Simulation summary

| formula | space group | system | method | remark | result |
|---|---|---|---|---|---|
| Ti7NiSi8 | Pm, no. 6 | (001) biaxial strain, ε = -1.5% | GGA-PBEsol | - | D(E) averaged from about 0.4 eV below to about 0.4 eV above EF 0.542 states/eV per atom; strain energy Es 6.181 meV atom⁻¹; direction-averaged in-plane stress σip (positive for tension) -4.352 GPa |
| Fe3Ir6GeSi2 | P-3m1 | on the lattice of Fe3Co6GeSi2 | GGA-PBE | - | D(E) averaged from about 0.4 eV below to about 0.4 eV above EF 0.834 states/eV per atom; DOS spin polarization near EF -43.68 %; max. atomic spin moment ms 2.489 Bohr magnetons |
| Mg2LaCu9 | P6_3/mmc, no. 194 | - | PBE+D4 | - | D(E) averaged from about 0.4 eV below to about 0.4 eV above EF 0.403 states/eV per atom |
| Ru2CoAl3 | Pmmm, no. 47 | - | GGA-PBE | doubtful | D(E) averaged from about 0.4 eV below to about 0.4 eV above EF 0.657 states/eV per atom |